Relaxed structures from a DFT study of these cases:
- As on Ga's site with added H near the interface of Al2O3 on As-terminated In0.5Ga0.5As(001)
- As on Ga's site near the interface of Al2O3 on As-terminated In0.5Ga0.5As(001)

They can include metastable forms and reference structures, such as a clean host or a free molecule. Learned potentials proposed many of the starting structures, and made any amorphous part.

A periodic cell (Al58As57Ga23H5In24O81, charge +3), relaxed in r2SCAN:
248
Lattice="11.849 0 0 0 11.7451 0 -0.5169 -0.4714 31.2563" pbc="T T T"
As 7.949 2.079 0.22
As 4.124 4.733 0.185
As 0.602 6.546 0.219
As 8.298 7.811 0.194
As 0.926 0.714 0.283
As 10.625 4.847 0.305
H 5.208 5.783 0.376
As 9.723 9.811 0.607
As 3.74 9.503 0.951
In 6.219 8.928 1.386
In 11.82 2.838 1.534
In 5.7 3 1.604
Ga 8.584 0.105 1.734
Ga 2.454 5.789 1.668
Ga 9.086 5.966 1.837
In 11.753 8.595 1.787
Ga 2.562 11.642 1.859
As 3.859 7.613 2.689
As 4.134 1.434 3.049
As 7.37 4.516 2.992
As 10.069 1.551 3.082
As 1.406 4.26 3.231
As 7.353 10.32 3.246
As 1.248 10.223 3.334
As 10.167 7.374 3.465
In 5.664 0.014 4.649
Ga 2.845 2.907 4.624
Ga 8.659 2.969 4.566
In 5.834 5.916 4.577
In 11.526 0.082 4.684
Ga 2.71 8.802 4.651
Ga 8.746 8.882 4.75
In 11.714 5.74 4.762
As 4.164 4.471 6.016
As 1.427 1.477 6.07
As 7.311 1.493 6.051
As 10 4.348 6.132
As 1.437 7.302 6.135
As 7.298 7.42 6.108
As 4.1 10.257 6.095
As 10.051 10.331 6.209
In 5.743 2.972 7.548
Ga 2.756 0.011 7.553
Ga 8.651 0.047 7.603
In 11.649 2.897 7.589
Ga 2.789 5.863 7.581
Ga 8.652 5.873 7.566
In 5.695 8.839 7.626
In 11.676 8.798 7.603
As 4.142 1.476 9.012
As 1.403 4.397 9.02
As 7.298 4.427 9.048
As 4.127 7.31 9.047
As 10.014 7.342 9.023
As 1.4 10.328 9.023
As 10.036 1.459 9.066
As 7.306 10.317 9.06
Ga 2.762 8.837 10.433
In 11.641 -0.004 10.546
Ga 2.764 2.928 10.485
Ga 8.662 2.941 10.497
In 11.584 5.82 10.48
Ga 8.666 8.829 10.522
In 5.736 0.032 10.562
In 5.679 5.842 10.559
As 1.297 7.431 11.812
As 4.176 10.19 11.942
As 1.403 1.497 11.978
As 7.315 1.539 12.037
As 10.037 4.318 11.989
As 4.081 4.356 12.032
As 7.291 7.327 11.965
As 10.039 10.29 12.009
Ga 2.652 6.006 13.218
Ga 2.757 -0.09 13.296
Ga 8.616 5.794 13.374
Ga 8.75 0.099 13.479
In -0.207 2.885 13.534
In 5.749 8.754 13.543
In 11.591 8.751 13.469
In 5.708 2.944 13.603
As 1.085 4.837 14.724
As 4.001 7.207 14.838
As 9.886 7.253 14.838
As 1.398 10.292 14.778
As 4.188 1.164 14.872
As 7.419 10.337 14.862
As 10.17 1.429 15.149
As 7.318 4.462 15.051
H 2.101 4.089 15.556
Ga 2.84 8.904 16.225
Ga 8.708 8.82 16.313
As 2.657 2.157 16.54
Ga 8.701 2.969 16.477
In 5.421 5.692 16.48
In 11.364 5.963 16.535
In 5.71 11.49 16.453
In -0.094 -0.234 16.613
As 6.533 7.912 17.502
As 0.737 8.06 17.507
H 8.501 0.378 17.746
As 4.484 3.367 17.71
As 7.359 1.376 17.791
As 2.228 0.181 17.928
As 10.588 9.506 17.927
As 4.627 9.564 17.866
As 10.004 4.48 18.257
H 1.06 7.772 18.959
Al 3.007 3.894 19.467
O 9.602 -0.28 19.747
O 1.41 4.613 19.779
O 6.867 5.838 19.829
O 0.028 1.897 19.936
Al -0.155 3.693 19.893
Al 6.906 7.789 19.905
Al 8.624 5.656 19.984
Al 1.599 0.982 20.127
Al 7.476 1.703 20.238
O 6.935 9.564 20.184
O 4.523 0.275 20.342
O 8.77 7.431 20.388
Al 10.419 1.001 20.5
O 9.158 2.294 20.528
Al 8.337 10.612 20.515
O 2.761 2.417 20.596
O 3.832 5.102 20.552
O 6.072 2.736 20.719
Al 5.641 10.762 20.671
Al 4.489 1.881 20.804
Al 5.475 5.697 20.897
O 7.138 0.113 20.971
Al 2.13 5.782 21.072
O 5.449 7.461 21.11
O 1.152 -0.167 21.34
O 2.626 7.45 21.458
O 11.171 3.787 21.626
O 8.741 4.896 21.609
O 0.387 6.309 21.667
Al 9.85 8.18 21.652
O -0.295 8.821 21.854
O 9.138 9.807 21.873
Al 9.347 3.268 22.033
O 4.736 9.966 22.046
Al 4.135 8.251 22.05
O 10.513 0.681 22.281
O 6.234 5.068 22.426
Al 0.665 10.324 22.392
O 4.395 2.584 22.524
Al 6.168 3.269 22.474
O 2.024 4.719 22.542
Al 1.068 7.777 22.451
O 7.789 2.489 22.633
Al 0.213 4.902 22.695
Al 2.733 3.169 22.85
Al 7.922 5.831 22.931
O 9.275 7.099 22.975
O 1.94 9.322 23.077
Al 9.75 10.795 23.202
Al 11.424 1.782 23.344
O 1.244 2.392 23.34
Al 4.788 10.898 23.604
O 5.899 0.667 23.744
O 10.102 2.93 23.697
O 4.091 7.649 23.764
O 11.41 10.639 23.828
O 8.478 -0.052 23.997
Al 7.487 1.406 24.001
O 3.538 0.424 24.162
O 1.171 7.272 24.189
O 6.111 3.075 24.327
O 7.095 6.99 24.26
O 8.307 4.784 24.399
O -0.39 5.088 24.388
O 6.124 9.927 24.395
Al 4.651 1.844 24.456
O 9.06 9.371 24.542
Al 8.827 7.651 24.608
Al 2.568 8.499 24.617
O 3.24 3.208 24.666
Al 5.401 7.128 24.816
Al 9.95 4.223 24.923
O 3.77 9.884 24.904
Al 7.715 10.38 24.947
O -0.009 1.288 25.004
Al 6.664 4.561 25.113
Al 1.527 2.277 25.252
O 5.1 5.42 25.294
Al 0.737 6.07 25.436
Al -0.117 11.35 25.404
Al 3.018 11.346 25.719
O 7.937 1.59 25.792
Al 3.585 4.547 25.832
O 9.672 6.909 25.904
O 2.417 5.801 25.987
Al 5.326 9.783 26.023
O 1.357 10.62 25.977
O 2.465 1.191 26.331
O 4.974 1.803 26.271
O 0.992 3.532 26.314
O 5.35 8.028 26.369
O 2.241 8.322 26.399
O 10.379 -0.018 26.532
O 9.86 3.387 26.471
Al 9.557 1.598 26.607
O 7.121 10.226 26.599
Al 6.583 2.227 26.739
O 6.804 3.999 26.757
O 4.365 10.945 26.999
O 0.264 6.595 27.149
Al 10.355 7.639 27.326
O 11.182 9.21 27.336
O 3.589 3.731 27.443
Al 1.171 9.446 27.415
Al 3.551 1.915 27.543
Al 2.218 6.866 27.529
Al 1.127 3.504 28.04
Al 10.716 10.807 28.044
Al 5.231 7.523 28.083
O 8.554 8.351 28.161
Al 7.772 9.926 28.217
Al 9.713 3.63 28.324
Al 6.762 4.749 28.347
O 3.891 6.404 28.255
O 9.415 1.845 28.394
O 6.923 1.871 28.396
O 6.631 6.505 28.451
O 0.574 11.028 28.462
O 1.922 2.014 28.693
O -0.473 4.055 28.662
O 1.773 5.149 28.679
O 9.104 11.023 28.74
Al 4.787 11.077 28.746
O 8.458 4.812 28.762
O 10.253 6.68 28.828
O 1.83 8.325 28.766
O 4.48 1.202 28.929
Al -0.031 5.785 28.948
O 4.725 8.987 28.948
Al 3.648 4.759 28.961
Al 8.435 6.762 29.048
O 6.599 11.001 29.062
Al 8.05 0.716 29.209
O 5.457 3.98 29.234
Al 1.647 0.357 29.455
O 3.066 10.881 29.473
Al 5.715 2.236 29.668
Al 3.097 9.096 29.724
H 9.612 9.538 30.432

A periodic cell (Al58As57Ga23H5In24O81, charge +1), relaxed in r2SCAN:
248
Lattice="11.849 0 0 0 11.7451 0 -0.5169 -0.4714 31.2563" pbc="T T T"
As 0.924 0.716 0.221
As 4.143 4.703 0.211
As 7.964 2.067 0.251
As 8.121 7.733 0.255
As 10.645 4.818 0.403
H 5.252 5.722 0.418
As 0.668 6.485 0.504
As 3.469 9.335 0.636
As 9.606 9.69 0.638
In 5.796 8.71 1.548
In 11.804 2.739 1.557
Ga 2.648 11.45 1.598
Ga 8.528 -0.009 1.744
In 5.726 2.922 1.68
Ga 2.623 5.7 1.904
Ga 9.004 5.924 1.856
In 11.694 8.597 1.882
As 4.109 1.283 3
As 10.089 1.371 3.108
As 7.389 4.4 3.108
As 4.188 7.178 3.176
As 7.257 10.158 3.205
As 1.42 4.094 3.292
As 1.398 10.115 3.301
As 10.136 7.271 3.508
Ga 8.692 2.815 4.565
In 5.657 11.647 4.629
Ga 2.854 2.699 4.658
In 5.715 5.7 4.68
Ga 2.811 8.62 4.665
In 11.589 11.6 4.657
In 11.72 5.626 4.759
Ga 8.652 8.735 4.756
As 1.431 1.269 6.112
As 7.327 1.342 6.069
As 4.173 4.176 6.147
As 10.027 4.211 6.147
As 7.289 7.207 6.15
As 4.131 10.132 6.133
As 1.457 7.161 6.153
As 10.042 10.16 6.191
Ga 8.674 -0.107 7.581
In 5.769 2.751 7.628
In 11.686 2.755 7.566
Ga 2.796 5.668 7.571
Ga 8.676 5.733 7.579
In 11.668 8.633 7.591
In 5.722 8.681 7.626
Ga 2.763 11.56 7.605
As 10.076 1.311 9.039
As 4.134 7.136 9.035
As 4.143 1.282 9.081
As 1.412 4.242 9.05
As 7.338 4.269 9.078
As 10.043 7.182 9.066
As 1.408 10.097 9.083
As 7.339 10.162 9.067
Ga 2.777 2.776 10.498
Ga 8.741 2.796 10.476
In 5.71 5.716 10.545
In 11.617 5.67 10.51
Ga 2.769 8.569 10.49
Ga 8.694 8.687 10.527
In 11.651 11.584 10.52
In 5.755 -0.153 10.57
As 4.188 9.987 11.925
As 1.394 1.348 11.972
As 7.397 1.378 11.969
As 4.141 4.2 12.029
As 10.068 4.188 12.031
As 1.351 7.134 11.976
As 7.305 7.207 11.981
As 10.073 10.144 12.022
Ga 2.783 11.494 13.214
Ga 2.735 5.679 13.408
Ga 8.648 5.698 13.382
Ga 8.747 -0.052 13.456
In 5.876 2.852 13.492
In -0.192 8.634 13.473
In -0.222 2.699 13.554
In 5.771 8.64 13.562
As 4.332 1.054 14.602
As 9.927 7.168 14.834
As 1.419 10.23 14.786
As 4.004 7.127 14.879
As 7.39 10.28 14.896
As 10.079 1.321 15.147
As 1.248 4.315 15.055
As 7.315 4.426 15.06
H 3.342 1.934 15.305
Ga 2.839 8.836 16.232
Ga 8.76 8.788 16.293
In 5.636 -0.232 16.46
Ga 8.687 2.943 16.483
In 5.449 5.711 16.533
In 11.422 5.834 16.479
In -0.128 11.489 16.562
As 1.921 3.119 17.157
As 6.558 7.943 17.5
As 0.742 7.974 17.486
As 2.147 0.69 17.596
As 4.365 3.449 17.551
H 8.4 0.379 17.797
As 7.287 1.407 17.807
As 4.637 9.534 17.863
As 10.632 9.467 17.916
As 9.979 4.517 18.258
H 1.058 7.676 18.937
Al 2.995 3.998 19.437
O 9.63 -0.208 19.725
Al -0.119 3.787 19.846
O 1.421 4.751 19.841
O 6.881 5.917 19.817
O 0.014 1.991 19.906
Al 6.924 7.875 19.902
Al 1.58 1.071 19.987
Al 8.635 5.736 19.975
O 6.954 9.657 20.154
O 4.544 0.354 20.297
Al 7.456 1.789 20.254
O 8.778 7.514 20.387
Al 10.422 1.094 20.479
O 9.141 2.37 20.509
O 2.758 2.478 20.487
O 3.841 5.187 20.55
Al 8.358 10.701 20.5
O 6.04 2.814 20.699
Al 5.666 10.855 20.666
Al 4.453 1.953 20.794
Al 5.484 5.784 20.876
O 7.156 0.192 20.98
Al 2.154 5.883 21.083
O 5.47 7.553 21.085
O 1.166 -0.113 21.189
O 2.651 7.558 21.421
O 11.17 3.881 21.584
O 8.751 4.991 21.604
O 0.391 6.435 21.633
Al 9.865 8.268 21.648
O -0.289 8.936 21.821
O 9.144 9.895 21.861
Al 9.349 3.356 22.008
Al 4.16 8.351 22.024
O 4.764 10.064 22.033
O 10.536 0.79 22.257
Al 0.676 10.449 22.33
O 6.24 5.159 22.4
Al 1.089 7.902 22.399
O 4.359 2.693 22.496
Al 6.149 3.361 22.455
O 7.778 2.579 22.6
O 2.005 4.822 22.554
Al 0.186 5.021 22.635
Al 2.727 3.293 22.909
Al 7.929 5.93 22.926
O 9.302 7.191 22.978
O 1.952 9.448 23.025
Al 9.751 10.868 23.206
Al 11.417 1.887 23.346
O 1.254 2.461 23.354
Al 4.809 11.003 23.597
O 5.897 0.783 23.718
O 10.094 3.036 23.674
O 4.118 7.744 23.723
O 11.433 10.767 23.788
O 8.491 0.056 23.988
Al 7.485 1.51 23.992
O 3.549 0.538 24.139
O 1.237 7.359 24.102
O 7.105 7.105 24.21
O 6.109 3.175 24.297
O -0.392 5.195 24.327
O 8.309 4.879 24.386
O 6.16 10.055 24.383
Al 4.654 1.95 24.467
O 9.083 9.474 24.514
Al 8.829 7.75 24.614
Al 2.593 8.608 24.57
O 3.252 3.324 24.678
Al 5.414 7.21 24.787
Al 9.96 4.331 24.912
O 3.791 9.989 24.855
O -0.05 1.411 25.026
Al 7.747 10.487 24.967
Al 6.685 4.632 25.12
Al 1.504 2.382 25.268
O 5.134 5.506 25.28
Al 0.819 6.135 25.322
Al -0.13 -0.29 25.39
Al 3.035 -0.29 25.689
O 7.909 1.68 25.792
Al 3.625 4.651 25.854
O 2.472 5.91 25.942
O 9.593 6.984 25.942
O 1.365 10.742 25.92
Al 5.352 9.869 26.003
O 2.47 1.303 26.31
O 4.964 1.97 26.276
O 0.976 3.676 26.281
O 5.357 8.111 26.32
O 2.265 8.451 26.331
O 9.865 3.472 26.448
O 10.315 0.029 26.473
Al 9.547 1.674 26.588
O 7.146 10.274 26.601
Al 6.579 2.323 26.783
O 6.825 4.088 26.761
O 0.306 6.731 26.913
O 4.435 11.119 26.891
Al 10.587 7.564 27.252
O 11.161 9.258 27.264
Al 1.153 9.561 27.344
O 3.535 3.863 27.473
Al 2.155 6.99 27.487
Al 3.516 2.042 27.562
Al 1.112 3.659 28.013
Al 10.645 10.831 27.992
Al 5.223 7.624 28.051
O 3.852 6.527 28.243
Al 9.706 3.707 28.307
Al 7.72 10.015 28.266
O 9.401 1.927 28.361
O 6.923 2.018 28.444
Al 6.77 4.849 28.356
O 6.606 6.585 28.423
O 8.438 8.457 28.352
O 0.489 11.141 28.362
O 1.876 2.138 28.644
O 11.361 4.107 28.704
O 1.695 5.304 28.711
O 1.782 8.45 28.667
O 9.075 11.11 28.736
Al 4.771 11.216 28.66
O 8.479 4.913 28.76
O 10.354 6.759 28.84
O 4.717 9.159 28.79
O 4.478 1.338 28.915
Al 3.635 4.899 28.996
O 6.569 11.163 29.02
Al 8.456 6.857 29.099
Al 8.024 0.8 29.218
O 5.446 4.099 29.233
O 2.992 11.04 29.194
Al 1.568 0.458 29.36
Al -0.075 5.74 29.357
Al 3.071 9.276 29.59
Al 5.691 2.356 29.718
H 9.518 9.421 30.467

A periodic cell (Al58As57Ga23H5In24O81, net moment 1 μB), relaxed in r2SCAN:
248
Lattice="11.849 0 0 0 11.7451 0 -0.5169 -0.4714 31.2563" pbc="T T T"
As 0.933 0.757 0.225
As 7.943 2.085 0.241
As 4.143 4.724 0.207
As 8.12 7.754 0.256
As 10.659 4.863 0.398
H 5.251 5.75 0.389
As 0.682 6.529 0.485
As 3.476 9.38 0.644
As 9.603 9.717 0.637
In 11.81 2.782 1.558
In 5.801 8.739 1.556
Ga 2.657 11.498 1.605
Ga 8.527 0.026 1.742
In 5.726 2.966 1.685
Ga 2.629 5.743 1.896
Ga 9.013 5.963 1.859
In 11.701 8.636 1.878
As 4.111 1.334 3.015
As 10.089 1.412 3.105
As 7.394 4.442 3.112
As 4.189 7.215 3.182
As 7.258 10.199 3.205
As 1.421 4.148 3.289
As 1.4 10.161 3.302
As 10.145 7.314 3.51
In 5.665 -0.052 4.636
Ga 8.695 2.857 4.573
Ga 2.852 2.764 4.666
In 5.72 5.744 4.691
Ga 2.815 8.67 4.672
In 11.594 11.651 4.666
In 11.726 5.672 4.774
Ga 8.66 8.783 4.76
As 1.422 1.345 6.114
As 7.328 1.39 6.079
As 4.132 10.187 6.138
As 4.169 4.235 6.164
As 10.025 4.259 6.154
As 1.458 7.217 6.164
As 7.29 7.263 6.152
As 10.04 10.215 6.2
Ga 2.771 -0.096 7.596
Ga 8.673 -0.056 7.605
In 5.763 2.796 7.64
In 11.668 2.808 7.601
Ga 2.797 5.739 7.599
Ga 8.672 5.786 7.588
In 5.725 8.736 7.639
In 11.668 8.691 7.607
As 1.401 10.211 9.049
As 4.154 1.331 9.108
As 10.051 1.368 9.08
As 1.407 4.3 9.065
As 7.323 4.325 9.078
As 4.133 7.218 9.061
As 10.035 7.238 9.072
As 7.332 10.217 9.09
Ga 2.779 2.841 10.52
Ga 8.689 2.853 10.518
In 11.61 5.733 10.529
Ga 2.781 8.739 10.463
In 5.769 -0.099 10.629
In 11.656 -0.094 10.552
In 5.698 5.756 10.562
Ga 8.688 8.738 10.551
As 1.328 7.34 11.868
As 1.417 1.394 11.993
As 10.05 4.233 12.032
As 4.118 4.272 12.048
As 7.299 7.242 11.995
As 4.181 10.085 12.002
As 10.064 10.208 12.038
As 7.35 1.455 12.063
Ga 2.698 5.907 13.253
Ga 2.841 -0.105 13.357
Ga 8.625 5.718 13.406
Ga 8.77 0.016 13.504
In -0.187 2.778 13.542
In -0.217 8.698 13.506
In 5.695 2.803 13.632
In 5.764 8.66 13.592
As 1.131 4.713 14.738
As 1.44 10.252 14.813
As 4.024 7.099 14.911
As 9.901 7.201 14.853
As 7.399 10.303 14.895
As 4.006 1.311 14.969
As 7.318 4.368 15.063
As 10.197 1.351 15.19
H 2.15 3.951 15.551
Ga 2.86 8.842 16.247
Ga 8.724 8.79 16.325
In 5.598 -0.201 16.364
Ga 8.713 2.901 16.493
In 11.4 5.889 16.516
In 5.498 5.623 16.569
In -0.036 11.46 16.667
As 2.404 2.376 17.151
As 6.544 7.922 17.503
As 0.745 7.994 17.521
H 8.483 0.265 17.714
As 7.365 1.289 17.774
As 4.628 3.245 17.903
As 10.607 9.451 17.947
As 4.635 9.58 17.855
As 2.24 0.135 18.075
As 9.987 4.472 18.25
H 1.053 7.678 18.971
Al 2.941 3.885 19.427
O 9.624 -0.272 19.756
O 1.389 4.678 19.77
O 6.872 5.875 19.817
Al -0.145 3.705 19.852
Al 6.909 7.832 19.902
O 0.022 1.908 19.959
Al 8.626 5.689 19.977
Al 1.584 1.001 20.214
Al 7.504 1.716 20.206
O 6.937 9.611 20.176
O 4.582 0.391 20.318
O 8.768 7.466 20.404
Al 10.419 1.017 20.519
O 9.168 2.314 20.521
O 3.812 5.144 20.52
Al 8.347 10.64 20.526
Al 4.538 2.037 20.665
O 2.709 2.468 20.725
O 6.175 2.81 20.698
Al 5.654 10.842 20.657
Al 5.465 5.727 20.871
O 7.167 0.15 20.989
Al 2.142 5.831 21.041
O 5.453 7.5 21.083
O 2.639 7.51 21.419
O 1.123 -0.096 21.459
O 11.162 3.836 21.577
O 8.753 4.937 21.601
O 0.39 6.372 21.615
Al 9.852 8.218 21.67
O -0.303 8.868 21.881
O 9.132 9.841 21.893
Al 9.357 3.304 22.019
Al 4.15 8.309 22.015
O 4.736 10.034 22.015
O 10.485 0.711 22.3
O 6.25 5.124 22.401
Al 1.088 7.819 22.418
O 4.452 2.673 22.459
Al 6.205 3.318 22.455
O 2.011 4.747 22.494
Al 0.638 10.361 22.456
Al 0.208 4.953 22.626
O 7.82 2.532 22.653
Al 2.728 3.163 22.687
Al 7.933 5.879 22.918
O 9.29 7.14 22.994
O 1.935 9.361 23.071
Al 9.726 10.827 23.239
Al 11.428 1.812 23.34
O 1.242 2.431 23.305
Al 4.794 10.969 23.585
O 10.123 2.978 23.674
O 4.119 7.707 23.721
O 5.897 0.731 23.755
O 11.387 10.696 23.872
O 8.467 0.001 24.03
Al 7.48 1.466 24.022
O 3.537 0.51 24.111
O 1.257 7.25 24.112
O 7.1 7.035 24.237
O 6.135 3.137 24.311
O -0.394 5.144 24.31
Al 4.646 1.937 24.423
O 8.329 4.834 24.379
O 6.13 9.987 24.372
O 9.045 9.413 24.54
O 3.242 3.281 24.598
Al 8.814 7.691 24.631
Al 2.596 8.532 24.581
Al 5.406 7.168 24.789
Al 9.972 4.272 24.895
O 3.767 9.959 24.856
O -0.009 1.385 25.02
Al 7.707 10.426 24.97
Al 6.696 4.614 25.104
Al 1.545 2.393 25.191
O 5.132 5.462 25.265
Al 0.846 6.009 25.336
Al -0.125 -0.294 25.429
Al 3.022 -0.301 25.67
O 7.906 1.652 25.815
Al 3.623 4.593 25.797
O 2.517 5.893 25.951
O 9.582 6.94 25.964
Al 5.313 9.836 25.995
O 1.365 10.733 25.956
O 1.003 3.712 26.213
O 2.463 1.302 26.276
O 4.947 1.963 26.257
O 5.332 8.076 26.319
O 2.25 8.426 26.338
O 9.875 3.438 26.448
O 10.323 0.028 26.501
Al 9.53 1.652 26.613
O 7.099 10.248 26.606
Al 6.561 2.317 26.762
O 6.834 4.08 26.754
O 0.32 6.671 26.909
O 4.416 11.108 26.88
Al 10.615 7.521 27.231
O 11.156 9.226 27.264
O 3.521 3.841 27.448
Al 1.15 9.54 27.354
Al 3.509 2.023 27.529
Al 2.166 6.965 27.481
Al 1.119 3.654 27.962
Al 10.623 10.795 28.001
Al 5.221 7.608 28.055
Al 9.704 3.7 28.301
Al 6.769 4.833 28.348
O 3.851 6.517 28.264
Al 7.683 10.012 28.269
O 9.383 1.926 28.382
O 6.901 2.008 28.428
O 6.603 6.568 28.425
O 8.398 8.461 28.382
O 0.462 11.107 28.389
O 1.85 2.121 28.603
Al 4.751 11.211 28.646
O 11.367 4.098 28.67
O 1.701 5.278 28.7
O 1.779 8.425 28.674
O 9.047 11.105 28.726
O 8.476 4.902 28.762
O 10.351 6.75 28.829
O 4.709 9.149 28.783
O 4.453 1.329 28.902
Al 3.631 4.878 28.974
O 6.544 11.167 29.025
Al 8.451 6.852 29.091
Al 8.004 0.801 29.214
O 5.432 4.086 29.215
O 2.973 11.027 29.176
Al 1.551 0.452 29.343
Al -0.072 5.726 29.338
Al 3.065 9.266 29.587
Al 5.673 2.344 29.7
H 9.513 9.443 30.464

A periodic cell (Al58As57Ga23H5In24O81, net moment 1 μB), relaxed in r2SCAN:
248
Lattice="11.849 0 0 0 11.7451 0 -0.5169 -0.4714 31.2563" pbc="T T T"
As 0.941 0.749 0.223
As 7.953 2.083 0.235
As 4.147 4.717 0.201
As 8.128 7.748 0.254
As 10.662 4.848 0.393
H 5.254 5.743 0.387
As 0.684 6.515 0.481
As 3.485 9.369 0.638
As 9.612 9.71 0.633
In 11.817 2.771 1.558
In 5.809 8.73 1.552
Ga 2.665 11.485 1.6
Ga 8.535 0.018 1.737
In 5.735 2.956 1.678
Ga 2.635 5.729 1.893
Ga 9.02 5.951 1.854
In 11.709 8.624 1.873
As 4.123 1.318 3.006
As 10.098 1.4 3.102
As 7.402 4.43 3.108
As 4.198 7.202 3.176
As 7.269 10.187 3.203
As 1.432 4.132 3.29
As 1.409 10.147 3.298
As 10.153 7.3 3.505
In 5.675 -0.064 4.634
Ga 8.707 2.845 4.57
Ga 2.866 2.74 4.661
In 5.73 5.732 4.686
Ga 2.824 8.653 4.668
In 11.603 11.636 4.661
In 11.735 5.66 4.769
Ga 8.67 8.767 4.757
As 1.44 1.318 6.112
As 7.342 1.377 6.074
As 4.144 10.168 6.134
As 4.186 4.211 6.156
As 10.04 4.244 6.152
As 1.47 7.199 6.161
As 7.303 7.244 6.151
As 10.055 10.196 6.194
Ga 8.69 -0.071 7.595
In 5.786 2.787 7.642
In 11.696 2.795 7.589
Ga 2.809 5.707 7.587
Ga 8.688 5.769 7.589
In 5.738 8.72 7.634
In 11.682 8.674 7.607
Ga 2.78 11.613 7.603
As 4.15 7.181 9.041
As 4.166 1.315 9.093
As 10.083 1.349 9.058
As 1.425 4.282 9.068
As 7.35 4.308 9.089
As 10.054 7.22 9.073
As 1.419 10.166 9.072
As 7.352 10.2 9.079
In 11.67 -0.109 10.548
Ga 2.8 2.813 10.519
Ga 8.747 2.835 10.507
In 11.628 5.716 10.536
Ga 2.783 8.646 10.473
Ga 8.708 8.725 10.547
In 5.779 -0.116 10.602
In 5.716 5.749 10.562
As 1.358 7.246 11.935
As 4.207 10.022 11.947
As 1.409 1.4 11.995
As 7.401 1.424 12.015
As 10.087 4.216 12.049
As 4.129 4.265 12.043
As 7.317 7.239 11.993
As 10.084 10.192 12.037
Ga 2.796 11.534 13.233
Ga 8.661 5.725 13.398
Ga 2.66 5.762 13.388
Ga 8.789 0.003 13.5
In 5.838 2.895 13.525
In -0.189 8.678 13.498
In -0.127 2.831 13.616
In 5.781 8.651 13.597
As 4.321 1.08 14.657
As 1.447 10.258 14.81
As 4.02 7.116 14.896
As 9.953 7.175 14.854
As 7.43 10.287 14.902
As 1.4 4.396 15.052
As 7.329 4.431 15.078
As 10.177 1.366 15.167
H 3.308 1.902 15.416
Ga 2.857 8.837 16.247
Ga 8.771 8.775 16.314
In 11.504 5.806 16.436
In 5.673 -0.241 16.457
Ga 8.733 2.95 16.486
In -0.061 -0.251 16.637
In 5.43 5.644 16.576
As 2.054 2.809 17.279
As 6.555 7.917 17.5
As 0.754 7.971 17.487
As 4.479 3.309 17.731
H 8.474 0.354 17.763
As 7.35 1.371 17.782
As 2.228 0.418 17.879
As 4.655 9.548 17.873
As 10.642 9.454 17.93
As 10.002 4.519 18.234
H 1.087 7.676 18.936
Al 2.92 3.937 19.433
O 9.617 -0.256 19.742
Al -0.132 3.737 19.834
O 1.382 4.742 19.834
O 6.875 5.891 19.816
Al 6.912 7.847 19.902
O 0.006 1.936 19.952
Al 8.631 5.71 19.965
Al 1.573 1.027 20.132
Al 7.475 1.753 20.219
O 6.935 9.626 20.171
O 4.548 0.388 20.309
O 8.769 7.487 20.395
Al 10.408 1.042 20.5
O 9.149 2.333 20.508
O 3.813 5.16 20.537
Al 8.337 10.665 20.517
Al 5.637 10.846 20.639
Al 4.497 2.018 20.707
O 2.706 2.496 20.707
O 6.112 2.828 20.682
Al 5.466 5.744 20.864
O 7.144 0.17 20.967
Al 2.14 5.86 21.077
O 5.453 7.516 21.081
O 1.139 -0.107 21.359
O 2.634 7.537 21.431
O 11.155 3.855 21.57
O 8.748 4.96 21.593
O 0.378 6.408 21.644
Al 9.851 8.241 21.661
O -0.308 8.902 21.869
O 9.125 9.864 21.882
Al 9.351 3.326 22.001
Al 4.152 8.324 22.017
O 4.736 10.047 22.013
O 10.493 0.734 22.28
Al 6.182 3.339 22.447
O 6.243 5.139 22.397
Al 1.076 7.856 22.427
Al 0.647 10.398 22.415
O 4.43 2.672 22.476
O 1.999 4.771 22.526
O 7.797 2.546 22.617
Al 0.19 4.976 22.624
Al 2.711 3.185 22.701
Al 7.928 5.901 22.912
O 9.287 7.162 22.985
O 1.928 9.398 23.069
Al 9.732 10.848 23.222
Al 11.414 1.836 23.336
O 1.237 2.427 23.304
Al 4.795 10.982 23.58
O 5.894 0.747 23.743
O 10.101 2.996 23.664
O 4.115 7.724 23.722
O 11.4 10.734 23.845
O 8.47 0.024 24.009
Al 7.476 1.487 24.004
O 3.535 0.519 24.11
O 1.246 7.291 24.122
O 7.097 7.058 24.228
O 6.132 3.15 24.3
O -0.401 5.16 24.313
Al 4.639 1.947 24.42
O 8.32 4.852 24.373
O 6.136 10.007 24.367
O 9.054 9.438 24.53
O 3.233 3.292 24.603
Al 8.814 7.715 24.622
Al 2.591 8.56 24.58
Al 5.404 7.183 24.785
Al 9.963 4.291 24.89
O 3.772 9.972 24.853
O -0.031 1.409 25.023
Al 7.715 10.45 24.96
Al 6.69 4.626 25.099
Al 1.536 2.401 25.195
O 5.127 5.475 25.259
Al 0.839 6.039 25.33
Al -0.126 -0.279 25.415
Al 3.023 -0.292 25.668
O 7.907 1.667 25.8
Al 3.615 4.607 25.795
O 2.507 5.906 25.945
O 1.362 10.743 25.944
O 9.581 6.962 25.956
Al 5.321 9.85 25.99
O 1 3.715 26.219
O 2.46 1.31 26.275
O 4.948 1.972 26.251
O 5.338 8.09 26.316
O 2.257 8.442 26.34
O 9.87 3.453 26.441
O 10.319 0.032 26.489
Al 9.535 1.664 26.596
O 7.11 10.263 26.597
O 6.831 4.089 26.747
Al 6.563 2.325 26.756
O 0.317 6.688 26.911
O 4.42 11.118 26.877
Al 10.609 7.536 27.231
O 11.158 9.238 27.264
O 3.522 3.852 27.444
Al 1.15 9.553 27.351
Al 3.51 2.033 27.526
Al 2.165 6.979 27.478
Al 1.118 3.661 27.964
Al 5.222 7.618 28.05
Al 10.627 10.809 27.993
Al 9.704 3.707 28.293
Al 6.769 4.841 28.342
O 3.851 6.527 28.257
Al 7.689 10.02 28.261
O 9.387 1.932 28.367
O 6.905 2.016 28.421
O 6.603 6.576 28.421
O 8.401 8.467 28.374
O 0.466 11.122 28.379
O 1.854 2.13 28.605
Al 4.755 11.218 28.643
O 11.366 4.106 28.668
O 1.702 5.287 28.698
O 1.777 8.436 28.673
O 9.052 11.112 28.724
O 8.477 4.909 28.755
O 10.35 6.758 28.827
O 4.712 9.158 28.779
O 4.457 1.337 28.897
Al 3.632 4.887 28.97
O 6.548 11.174 29.017
Al 8.45 6.859 29.087
Al 8.009 0.808 29.205
O 5.435 4.094 29.21
O 2.977 11.034 29.176
Al 1.556 0.46 29.342
Al -0.071 5.736 29.331
Al 3.068 9.272 29.584
Al 5.677 2.351 29.695
H 9.519 9.436 30.46
